First-principles data

N on O's site in amorphous InGaZnO4, at an O site originally bonded to Zn at 1.97 Å, In at 2.06 Å, In at 2.20 Å, In at 2.21 Å by HISS (remark: a learned potential made the glass; not checked against measurements, and a related check on crystals missed; a single hole may be bound too weakly; one site in one model) -> (1+/0) charge transition level below the CBM 2.31 eV, (0/1−) charge transition level below the CBM 1.48 eV, (1+/0) charge transition level above the VBM 0.96 eV, (0/1−) charge transition level above the VBM 1.79 eV